DFT results

Task: estimate the HSE06 result for MgHfZrPd in P4mm, No. 99.
Answer: near-Fermi-level density of states (DOS, window half-width ≈ 0.4 eV) 0.456 states/eV per atom

Task: estimate the r²SCAN result for MgLaCuZn in Imm2, No. 44.
Answer: near-Fermi-level density of states (DOS, window half-width ≈ 0.4 eV) 0.527 states/eV per atom

Q: What does PBEsol give for A15 Mo3Ge in Pm-3n?
A: The near-Fermi-level density of states (DOS, window half-width ≈ 0.4 eV) is 0.481 states/eV per atom, the G<sub>H</sub> is 129.3 GPa, the polycrystalline Young's modulus (Hill) is 332.5 GPa, the second-order elastic constant C<sub>11</sub> is 471.7 GPa, the second-order elastic constant C<sub>12</sub> is 152.3 GPa and the second-order elastic constant C<sub>44</sub> is 112.2 GPa.

Task: estimate the LDA result for Ta10MoW in P-1.
Answer: near-Fermi-level density of states (DOS, window half-width ≈ 0.4 eV) 1.109 states/eV per atom

Q: What does r2SCAN+SOC give for ordered BaZn<sub>0.75</sub>Cd<sub>0.25</sub>Sn in Imm2, No. 44?
A: The near-Fermi-level density of states (DOS, window half-width ≈ 0.4 eV) is 0.285 states/eV per atom.

Task: estimate the HSE06 result for ordered Si<sub>0.125</sub>Ge<sub>0.875</sub> in R3, No. 146.
Answer: near-Fermi-level density of states (DOS, window half-width ≈ 0.4 eV) 0.117 states/eV per atom and alloy formation energy referenced to the Ia-3 phases of silicon and germanium 7.828 meV atom⁻¹

Task: estimate the rVV10 result for WTiSe3Te in P3m1.
Answer: near-Fermi-level density of states (DOS, window half-width ≈ 0.4 eV) 0.437 states/eV per atom

Q: What does r²SCAN give for ordered Hf<sub>0.5</sub>Ti<sub>0.5</sub>NbSe<sub>4</sub> in C2/m, No. 12?
A: The near-Fermi-level density of states (DOS, window half-width ≈ 0.4 eV) is 0.470 states/eV per atom.

Task: estimate the rVV10 result for PdAgC<sub>4</sub>N<sub>4</sub> in Cmcm, No. 63.
Answer: near-Fermi-level density of states (DOS, window half-width ≈ 0.4 eV) 0.282 states/eV per atom

Task: estimate the SCAN+rVV10 result for Hf2TiCoV4Ge4 in Amm2.
Answer: near-Fermi-level density of states (DOS, window half-width ≈ 0.4 eV) 0.664 states/eV per atom

Q: What does MS-PBEl give for K<sub>2</sub>AuCl<sub>4</sub> in P4/mmm, No. 123 (remark: doubtful: a missing or small moment may come from starting with too little spin, or none)?
A: The near-Fermi-level density of states (DOS, window half-width ≈ 0.4 eV) is 0.360 states/eV per atom.

Task: estimate the HSE12 result for PdTe in Cmcm, No. 63.
Answer: near-Fermi-level density of states (DOS, window half-width ≈ 0.4 eV) 0.382 states/eV per atom